gaseous Mo(NtBu)(NMe2), name: (tert-butylimido)(dimethylamido)molybdenum
functional: G0W0@ωB97X-D3(BJ)//ωB97X-D3(BJ)
remark: not checked against measurements
binding energy of occupied level 25 counted down from the HOMO, degenerate levels counted once: 22.6 eV
binding energy of occupied level 26 counted down from the HOMO, degenerate levels counted once: 22.8 eV
binding energy of occupied level 27 counted down from the HOMO, degenerate levels counted once: 26.3 eV
binding energy of occupied level 28 counted down from the HOMO, degenerate levels counted once: 27.2 eV

gaseous RhCp(NMe3), name: (cyclopentadienyl)(trimethylamine)rhodium
functional: G0W0@ωB97X-D3(BJ)//ωB97X-D3(BJ)
remark: not checked against measurements
binding energy of occupied level 25 counted down from the HOMO, degenerate levels counted once: 26.0 eV
binding energy of occupied level 26 counted down from the HOMO, degenerate levels counted once: 29.4 eV

gaseous Mo(EtCp)(CO)2, name: dicarbonyl(ethylcyclopentadienyl)molybdenum
functional: G0W0@ωB97X-D3(BJ)//ωB97X-D3(BJ)
remark: not checked against measurements
binding energy of occupied level 25 counted down from the HOMO, degenerate levels counted once: 22.7 eV
binding energy of occupied level 26 counted down from the HOMO, degenerate levels counted once: 24.9 eV
binding energy of occupied level 27 counted down from the HOMO, degenerate levels counted once: 27.2 eV
binding energy of occupied level 28 counted down from the HOMO, degenerate levels counted once: 33.2 eV